Computed values

| Compound | Space group | Case | experiment | Functional | Remark | Result |
|---|---|---|---|---|---|---|
| WMo2Cr | P4/mmm | (110) surface, 6.5 Å film | - | r2SCAN+rVV10 | - | electronic DOS in a window of about ±0.2 eV centered on the Fermi energy 0.875 states/eV per atom |
| β-BiNbO₄ | - | Ce dopant on a Nb site (CeNb) (site 2 of 2), site fraction 1/4 | - | N12 | doubtful: it includes the strain energy of another functional's geometry | substitution energy 0.93 eV |
| Ta2VO6 | P42/mnm | Nb substituting for V, 1 in 4 | - | r2SCAN+rVV10 | not the ground state | total magnetization of the cell 8 μ_B; maximum site-projected spin moment 2.199 μ_B |
| Ge5Si | R32 | P substituting for Si, 1 in 8 | - | DFT (LDA) | doubtful: it includes the strain energy of another functional's geometry | substitution energy 0.38 eV |
| orthorhombic BaTiO₃ | - | Ru dopant on a Ti site (RuTi), site fraction 1/6 | undoped BaTiO3 (perovskite, P4mm): band gap 3.3 eV (approximate) | DFT-HSE06 | doubtful: the cell isn't fully relaxed | calculated maximum bandgap in the neighbourhood of the Fermi energy 1.806 eV; calculated HOMO-LUMO energy gap ΔEHL 1.806 eV; total magnetization of the cell 2 μ_B; maximum site-projected spin moment 1.213 μ_B |
| La₃Sn₄Bi | #140 | neutral La-site vacancy (VLa) (8-fold site), supercell size: 32 atoms | - | DFT (LDA) | - | electronic DOS in a window of about ±0.4 eV centered on the Fermi energy 0.505 states/eV per atom |
| ScTiCo₂ | #123 | Nb dopant on a Sc site (NbSc), site fraction 1/8 | - | BEEF-vdW | - | electronic DOS in a window of about ±0.4 eV centered on the Fermi energy 0.825 states/eV per atom; spin polarisation of the electronic states near the Fermi level 16.25 %; total magnetization of the cell 9.799 μ_B; maximum site-projected spin moment 0.822 μ_B |
| beta-MoGe₂ | #139 | - | - | mBEEF | - | electronic DOS in a window of about ±0.4 eV centered on the Fermi energy 0.200 states/eV per atom |
| B2 VRu | - | Hf dopant on a vanadium site (Hf_V), site fraction 1/16 | - | HSEsol | - | electronic DOS in a window of about ±0.4 eV centered on the Fermi energy 1.072 states/eV per atom |
| KLaTi₂O₆ | #38 | S dopant on an O site (SO) (site 3 of 3), site fraction 1/24 | - | DFT-PBEsol | - | unit-cell parameter a 8.044 Å; cell parameter along the b axis 5.497 Å; c-axis lattice parameter 5.511 Å; average distance from the dopant site to its 2 nearest neighbors 2.318 Å; lattice volume change on a per-atom basis 3.527 % |
| Co₃Cu | - | thin (112̄0)-oriented layer, film thickness ~7 Å, {110}-oriented with respect to the parent cubic axes, Pt in place of the outermost Cu | - | DFT-HSE06 | - | electronic DOS in a window of about ±0.2 eV centered on the Fermi energy 0.244 states/eV per atom; spin polarisation of the electronic states near the Fermi level 5.36 %; maximum site-projected spin moment 2.206 μ_B |
| SrAgVTe₃ | #11 | neutral vanadium antisite on the Te site (next to 1 Ag and 2 V), 24-atom host supercell, chemical potentials taken from the elemental phases | - | DFT-r2SCAN | - | ΔEf 2.62 eV |
| (110) Zr₂Pt₃Si₄ surface | #64 | 10.1 Å thin film | - | SevenNet-l3i5 (machine-learned potential) | - | surface energy σ 1.25 J/m2 |
| ordered MgGeSb₀.₅As₁.₅ | #5 | - | - | PET-OMat-S+D3(BJ) (machine-learned potential) | - | V/N 26.1 Å³ per atom |
| Ba2ThAg2Se5 | C2/m | (100) surface, 19.0 Å film | - | vdW-DF2 | - | valence band maximum below the vacuum level 4.60 eV |
| Sc₄CrCuC₄ | #8 | - | - | DFT-PBEsol | - | E_form -0.35 eV per atom |